Computed values

Pd2Se3 (No. 63), two-dimensional crystal, 3 layers by rVV10 -> cleavage energy 0.44 J/m2